At the SevenNet-0 (machine-learned potential) level, NaLi₅S₆ (space group No. 155) shows a minimum optical phonon frequency ω_min at the Γ point (imaginary modes negative) of 77.85 cm^-1.
At the GGA-PBEsol level, Fe7Ge (space group Fm-3m) shows a mean atomic volume of 11 Å^3/atom.